Computed values

Calculations on CeNa$_4$O$_4$ (C2/m) with r2SCAN + spin-orbit coupling yield a valence-band spin-splitting energy of 0.00 meV, a valence-band spin-splitting constant of 0.00 eV Å, a SOC-induced conduction-band spin splitting of 0.00 meV and a coefficient α of the linear-in-k spin splitting in the conduction band of 0.00 eV Å.
Calculations on Co$_9$WTa$_2$ (P4/mmm) with r²SCAN yield an E$_f$ of -0.01 eV/atom.
With r2SCAN+U, we obtain for MnS$_2$O$_4$As$_2$F$_{12}$ (Fdd2) a number of 3p electrons per sulfur atom in filled states of 2.2, a S 3p-band center vs. VBM (occupied states) of -5.14 eV, a number of 2p electrons per oxygen atom in filled states of 4.7, an O 2p-band center vs. VBM (occupied states) of -3.53 eV, a number of 2p electrons per fluorine atom in filled states of 5.6 and a F 2p-band center vs. VBM (occupied states) of -3.68 eV.
Calculations on CuY$_8$Te$_4$Se$_3$ (R$\bar{3}$m) with r2SCAN+rVV10 yield an E$_f$ of -1.60 eV/atom.
With r²SCAN, we obtain for SnAu$_5$Ge (P4/mmm) a Bader partial charge averaged over Au sites of -0.27 e, a Bader partial charge averaged over Sn sites of 0.80 e and a Bader partial charge averaged over Ge sites of 0.57 e.
With r²SCAN, we obtain for IrRuLaSi$_2$ (I$\bar{4}$m2) an E$_f$ of -1.06 eV/atom.
Calculations on MnRb$_2$Br$_6$ (Fm$\bar{3}$m) with HSE yield a size of the largest magnetic moment inside any manganese atomic sphere of 3.56 Bohr magnetons.
Calculations on Pt$_3$NiLa$_3$ (Imm2) with r²SCAN yield an absorption cross section per particle volume (C$_{abs}$/V) for a small sphere immersed in water, 400 to 700 nm of 15 μm²/μm³ and an absorption cross section per particle volume (C$_{abs}$/V) for a small sphere immersed in water, 700 to 1350 nm of 6.6 μm²/μm³.
With r²SCAN, we obtain for AgGeSbO$_5$ (C2/c) a number of 4d electrons per silver atom in filled states of 9.9, an Ag 4d-band center vs. VBM (occupied states) of -1.16 eV, a number of 4s electrons per germanium atom in filled states of 0.5, a Ge 4s-band center vs. VBM (occupied states) of -8.81 eV, a number of 4p electrons per germanium atom in filled states of 1.0 and a Ge 4p-band center vs. VBM (occupied states) of -5.61 eV.
With r²SCAN, we obtain for Sc2AuC (P63/mmc) an ε$_2$^inter(0.5 eV) of 53, an ε$_2$^inter(0.75 eV) of 34, an ε$_2$^inter(1 eV) of 9.9, an ε$_2$^inter(1.25 eV) of 3.9, an ε$_2$^inter(1.5 eV) of 3.9 and an ε$_2$^inter(2 eV) of 18.
With r2SCAN+rVV10, we obtain for C13H8CuF3N2Se (C2/m) a number of 2p electrons per carbon atom in filled states of 2.4, a C 2p-band center vs. VBM (occupied states) of -6.47 eV, a number of 4p electrons per selenium atom in filled states of 4.5, a Se 4p-band center vs. VBM (occupied states) of -3.11 eV, a number of 2p electrons per fluorine atom in filled states of 4.9 and a F 2p-band center vs. VBM (occupied states) of -7.71 eV.
With r2SCAN+rVV10, we obtain for GaCuP$_2$Cl$_4$ (Ccce) a shear modulus of 7.1 GPa, a Young's modulus of 18.3 GPa, a lateral contraction ratio ν of 0.29, a density of 2.88 g/cm3, a bulk modulus −V(∂P/∂V) of 14.5 GPa and a universal anisotropy factor A$_U$ of 0.89.